First-principles data

Sc3InN4 (space group Cmmm), +2.4% biaxial strain in the (001) plane, other dimensions held by DFT (PBE) → hole mass (harmonic mean over directions) 0.365 m_e, energy relative to the unstrained cell 18.32 meV/atom, mean in-plane stress, positive in tension 9.997 GPa
SnTiPb$_{2}$O$_{6}$ (space group Pmm2), under +5.4% shear between [010] and [001] by r2SCAN meta-GGA (remark: doubtful) → hole mass (harmonic mean over directions) 0.697 m_e
Li2ZrMoO6 (space group R3), at 5 GPa by DFT (PBEsol) → hole mass (harmonic mean over directions) 1.971 m_e
ordered Hf$_{0.25}$Ti$_{0.75}$O$_{2}$ (space group P2/m), -0.5% equibiaxial strain in (001) by DFT (PBEsol) → hole mass (harmonic mean over directions) 2.289 m_e, energy relative to the unstrained cell 0.595 meV/atom, mean in-plane stress, positive in tension -1.534 GPa
B2NP (space group R3m) by DFT (PBE) → hole mass (harmonic mean over directions) 0.304 m_e
BSbO$_{4}$ (space group P3$_{1}$21) by DFT (PBE) (remark: doubtful) → hole mass (harmonic mean over directions) 3.076 m_e
hexagonal lithium zinc antimonide (space group P6$_{3}$mc) by PBE+D3 (remark: doubtful: the gap is so narrow that the bands may be inverted) → hole mass (harmonic mean over directions) 0.116 m_e
Ti$_{3}$N$_{2}$O$_{3}$ (space group Cmc2$_{1}$), (001) in-plane biaxial strain of +2.4%, no out-of-plane cell relaxation by SCAN → hole mass (harmonic mean over directions) 1.770 m_e
ordered Ba$_{0.5}$Sr$_{0.5}$HfO$_{3}$ (space group P4/mmm) by SCAN (remark: doubtful) → hole mass (harmonic mean over directions) 1.283 m_e
ordered GaSe$_{0.75}$S$_{0.25}$ (space group P3m1) by PBE+D3(BJ) → hole mass (harmonic mean over directions) 0.255 m_e
Cd$_{2}$PbS$_{2}$Se (space group P3m1) by r2SCAN meta-GGA → hole mass (harmonic mean over directions) 0.641 m_e
La2ZnSiO6 (space group P4/mmm) by optB88-vdW → hole mass (harmonic mean over directions) 0.700 m_e
SnSSe (space group Cm), -2% equibiaxial strain in (001) by DFT-LDA → hole mass (harmonic mean over directions) 0.407 m_e
BaSrZrTiO6 (space group Pmm2) by DFT-LDA (remark: doubtful) → hole mass (harmonic mean over directions) 1.248 m_e
Cd5S4Se (space group Cm) by GLLB-SC → hole mass (harmonic mean over directions) 0.405 m_e
titanium orthosilicate (TiSiO$_{4}$) (space group C2/m), uniaxial ε_[010] = +3%, ε$_{⊥}$ = 0 by DFT (PBEsol) → hole mass (harmonic mean over directions) 2.044 m_e, energy relative to the unstrained cell 9.486 meV/atom, uniaxial stress, positive in tension 10.30 GPa
GeSi2N4 (space group Pm) by DFT (PBEsol) → hole mass (harmonic mean over directions) 1.181 m_e
Ga5PAs4 (space group R3m), +0.5% biaxial strain in the (0001) plane by r2SCAN meta-GGA → hole mass (harmonic mean over directions) 0.140 m_e
silica (SiO$_{2}$) (space group C2/c), uniaxial ε_[001] = +3%, ε$_{⊥}$ = 0 by DFT (PBE) (remark: doubtful) → hole mass (harmonic mean over directions) 1.998 m_e
AlGaInP$_{3}$ (space group P3m1) by DFT-LDA → hole mass (harmonic mean over directions) 0.238 m_e
germanium disulfide (GeS$_{2}$) (space group Ibam), +2.4% equibiaxial strain in (001) by r2SCAN+D3(BJ) → hole mass (harmonic mean over directions) 2.094 m_e, energy relative to the unstrained cell 1.919 meV/atom, mean in-plane stress, positive in tension 0.455 GPa
In3ScO6 (space group R32) by DFT (PBEsol) (remark: doubtful) → hole mass (harmonic mean over directions) 1.859 m_e
cubic rubidium hexafluorosilicate, under uniaxial strain of -0.5% in the [001] direction by r2SCAN meta-GGA (remark: doubtful) → hole mass (harmonic mean over directions) 9.037 m_e
rocksalt strontium sulfide, uniaxial ε_[001] = +3%, ε$_{⊥}$ = 0 by DFT (PBEsol) → hole mass (harmonic mean over directions) 0.509 m_e, energy relative to the unstrained cell 7.942 meV/atom, uniaxial stress, positive in tension 3.005 GPa
matlockite-type CaFI (space group P4/nmm) by DFT (PBE) → hole mass (harmonic mean over directions) 0.828 m_e
Li2ZrWO6 (space group R3) by PW91 → hole mass (harmonic mean over directions) 2.218 m_e
ZnCdMgO$_{3}$ (space group P3m1), +2% equibiaxial strain in (11$\bar{2}$0) by DFT-LDA → hole mass (harmonic mean over directions) 1.122 m_e, energy relative to the unstrained cell 7.513 meV/atom, mean in-plane stress, positive in tension 5.507 GPa
AgLuS2 (space group R-3m) by LDA (VWN)+SOC → hole mass (harmonic mean over directions) 0.306 m_e
ordered Ge$_{0.625}$Si$_{0.375}$ (space group R3m), under uniaxial strain of +2.25% in the [0001] direction by DFT (PBE) → hole mass (harmonic mean over directions) 0.106 m_e
ordered W$_{0.5}$Mo$_{0.5}$SSe (space group P3m1), +0.75% equibiaxial strain in (0001) by GFN1-xTB (tight binding) → hole mass (harmonic mean over directions) 0.672 m_e, energy relative to the unstrained cell 1.243 meV/atom, mean in-plane stress, positive in tension 1.413 GPa
ordered Ga$_{1.5}$Al$_{0.5}$O$_{3}$ (space group R3) by r2SCAN+D4 → hole mass (harmonic mean over directions) 1.491 m_e
Sn$_{3}$S$_{4}$Se$_{2}$, isolated sheet, both in-plane lattice constants changed by +1.5% by DFT (PBEsol) → hole mass (harmonic mean over directions) 0.464 m_e